HSE06 on r2SCAN+rVV10 geometries predicts that wurtzite AlN alloyed with B at 25% of cation sites, with B filling contiguous (0001) planes in turn (mechanically free, Al36B12N48 cell, lowest of the unconstrained pathways found for reversing the polarization of 48 formula units) (remark: not checked against measurements) has an energy barrier to polarisation reversal, ΔE_b of 59.2 meV per formula unit.
HSE06 on r2SCAN geometries predicts that a Zn atom (neighbours O at 1.90, 1.90, 1.97 and 2.12 Å; nearest metal Zn at 2.78 Å; 4.67 Å from the defect) at an O vacancy (charge +1; the missing O was bonded to 2 Ga and 1 Zn; nearest metals Ga at 2.3 Å, Zn at 2.7 Å, Ga at 3.2 Å, Ga at 3.3 Å and Zn at 3.5 Å) in am-InGaZnO4 (remark: not checked against measurements; a learned potential made the glass; the isotropic part lacks core polarization; this form is never the stable one in HSE06) has an isotropic value of the ⁶⁷Zn hyperfine A tensor of -11.8 MHz, a ⁶⁷Zn hyperfine principal value (smallest in magnitude) of -10.9 MHz, an intermediate-magnitude ⁶⁷Zn A-tensor principal component of -11.2 MHz and a largest-magnitude ⁶⁷Zn A-tensor principal component of -13.2 MHz.
ωB97X-D3(BJ) gives gaseous RuO2I⁺ (triplet, cation of: iododioxoruthenium) (remark: a ground state's spin is unsure) a harm. freq. (mode 1/6, ascending) of 92 cm^-1, a harm. freq. (mode 2/6, ascending) of 139 cm^-1, a harm. freq. (mode 3/6, ascending) of 220 cm^-1, a harm. freq. (mode 4/6, ascending) of 318 cm^-1, a harm. freq. (mode 5/6, ascending) of 1038 cm^-1 and a harm. freq. (mode 6/6, ascending) of 1103 cm^-1.
B2GP-PLYP-D3(BJ)//ωB97X-D3(BJ) predicts that the gas-phase dissociative ionization e⁻ + nPrCHO → nPr⁺ (rearranged) + HCO + 2 e⁻ (parent molecule: butanal) (remark: this method's mean absolute error is over its lab check's limit) has a minimum energy thermochemically required for the reaction at 0 K of 10.62 eV.
PBEsol gives wurtzite AlN with Be on 8.33% of the cation sites and O on 8.33% of the anion sites (fully relaxed, single Al44Be4N44O4 SQS, single domain) (remark: not checked against measurements) a stiffness tensor element c11 of 335 GPa, a stiffness tensor element c12 of 112 GPa, a stiffness tensor element c13 of 95 GPa, a stiffness tensor element c33 of 342 GPa and a stiffness tensor element c44 of 106 GPa.
HSE06 gives an added F atom (bonded to 2 Al at 1.75 to 1.96 Å with an angle of 100°; 1.8 Å into the amorphous Al2O3 from the interface) at an O vacancy with added 2 F (charge 0; 0.9 Å into the amorphous Al2O3 from the interface) in a stack of amorphous Al2O3 film on amorphous InGaZn4O7 (remark: one small model of the interface) a F IAO charge (ground state) of -0.52 e.
DD-RSH-CAM predicts that a B atom occupying a Si lattice site (B_Si) in α-Si3N4 in P31c, No. 159 (6c Wyckoff site, 4 N neighbors, mean distance 1.73 Å) (remark: this method missed its lab check on levels) has a PL FWHM (300 K, electron capture, initial charge 0) of 0.75 eV.
RPBE gives a Co atom occupying a Ru lattice site (Co_Ru) in Ru2Al3 in I4/mmm, No. 139 (remark: not checked against measurements) a formation energy above that of the most favorable Co site, at the Ru-rich extreme where the formation energy of a native defect falls to zero of 0.85 eV, a formation energy above that of the most favorable Co site, at the Al-rich extreme where the formation energy of a native defect falls to zero of 0.00 eV and a ΔE_f relative to the most stable Co site (midpoint chemical potentials) of 0.00 eV.